{"compound": "S diffusion along the (10-11)[1-210] symmetric tilt grain boundary in hcp Ru", "method": "r2SCAN", "remark": "this method missed its lab check", "migration barrier of the S_Ru–V_Ru complex in the [1-210] direction [eV]": 2.00, "migration barrier of the S_Ru–V_Ru complex in the [10-1-2] direction [eV]": 2.70, "diffusion barrier of the S interstitial or interstitialcy along [1-210] [eV]": 1.10, "diffusion barrier of the S interstitial or interstitialcy along [10-1-2] [eV]": 2.67}